[GGA-PBEsol] YCoAl5 in P4/mmm, +3% uniaxial strain along [100] (remark: without LO-TO splitting): highest optical phonon frequency at Γ = 390 cm⁻¹
[GGA-PBEsol] Ga2AsBi in #160 (remark: without LO-TO splitting): highest optical phonon frequency at Γ = 239 cm⁻¹
[r²SCAN] antiperovskite Sr3PbO in Pm-3m, +1% biaxial strain in the (110) plane (remark: without LO-TO splitting): highest optical phonon frequency at Γ = 241 cm⁻¹
[rev-vdW-DF2] HfZrPtSe6 in #156 (remark: without LO-TO splitting): highest optical phonon frequency at Γ = 257 cm⁻¹